First-principles data

monoclinic PdCu$_8$O$_9$ [C2/c]
functional: HSE
V/N: 11.0 Å^3/atom

orthorhombic Sn$_{11}$Pd$_{12}$ZrLa$_{12}$ [Amm2]
functional: r²SCAN
shear modulus of elasticity: 37 GPa
E: 97 GPa

orthorhombic Ge [Cmcm]
functional: r²SCAN+rVV10
area-weighted mean surface energy from the Wulff construction: 1.01 J m⁻²
surface area fraction of the dominant form on the equilibrium crystal shape: 21 %
flatness of the crystal's equilibrium form: 1.16
elongation of the Wulff shape: 1.15
sphericity (Wulff construction): 0.95
formation energy E$_f$ of 5 nm NPs: 0.308 eV atom⁻¹
experimental value: Ge (Fd-3m): surface energy 1.06 J/m² ({111} implied)

La2Th3Ge5 [R-3m]
functional: r²SCAN
shear modulus of elasticity: 33 GPa
E: 86 GPa

Sr3Mn2TiO9 [P-3m1]
functional: r²SCAN
K$_0$: 192 GPa

rhombohedral CdGe$_3$Se$_4$ [R3m]
functional: r²SCAN+rVV10
ΔE$_f$: 0.06 eV atom⁻¹

Hf8Zr8Hg8C12O [P3m1], no spin
functional: r²SCAN
theoretical density: 11.14 g/cm^3
E$_{coh}$ per atom: 6.13 eV atom⁻¹
electronic DOS g(E$_F$): 0.191 per eV per atom

monoclinic ZnPSe$_2$S [C2/m]
functional: HSE
V/N: 24.8 Å^3/atom

tetragonal GaMgIO$_6$ [P4$_2$nm], atoms: as cut
functional: G0W0@r²SCAN
calculated G₀W₀ gap: 3.64 eV

HgSe [Pa-3]
functional: r²SCAN+rVV10
net spin moment: 0.00 μB per atom

rhombohedral Sn$_2$MgCa$_2$Li$_2$Te$_6$ [R$\bar{3}$m]
functional: r²SCAN+rVV10
ΔE$_f$: -1.07 eV atom⁻¹

rhombohedral NbAlMg$_2$O$_6$ [R3]
functional: r²SCAN
ΔE$_f$: -3.05 eV atom⁻¹

orthorhombic GaTcGe [Cmcm]
functional: GGA-PBEsol
ΔE$_f$: -0.31 eV atom⁻¹

tetragonal GaTaAs [P4/nmm], (0 0 1) surface
functional: r²SCAN
work function: 5.00 eV

trigonal Nb$_2$HfC$_3$ [P$\bar{3}$m1]
functional: r²SCAN
K$_0$: 289 GPa

Ti2CO [I41/amd], (100) surface
functional: r²SCAN
adsorption energy of intact NH$_3$ (r²SCAN): -0.86 eV

orthorhombic GaZr$_4$Si$_7$ [Imm2]
functional: r²SCAN
K$_0$: 129 GPa

monoclinic Cd$_7$Ca$_8$As$_6$Se$_6$ [Cm]
functional: r²SCAN
theoretical density: 5.00 g/cm^3
energy above the lowest-energy combination of other phases: 33 meV per atom
E$_{coh}$ per atom: 3.40 eV atom⁻¹

rhombohedral Pa$_3$AsN$_4$ [R$\bar{3}$m]
functional: r²SCAN
theoretical density: 10.57 g/cm^3
energy above the lowest-energy combination of other phases: -65 meV per atom
E$_{coh}$ per atom: 7.05 eV atom⁻¹

cubic Na$_2$Cs [Fd$\bar{3}$m]
functional: r²SCAN
theoretical density: 1.67 g/cm^3
energy above the lowest-energy combination of other phases: 9 meV per atom
E$_{coh}$ per atom: 0.94 eV atom⁻¹
electronic DOS g(E$_F$): 0.55 per eV per atom

rhombohedral GaKCs$_2$F$_6$ [R$\bar{3}$m]
functional: r²SCAN+rVV10
net spin moment: 0.00 μB per atom

LiCu3N [Pm-3m]
functional: r²SCAN
K$_0$: 118 GPa

orthorhombic ZrHf$_2$Sc$_6$ [Amm2]
functional: GGA-PBEsol
ΔE$_f$: 0.00 eV atom⁻¹

SrLa4Al6O16 [Pm]
functional: HSE
calculated VBM–CBM gap: 5.28 eV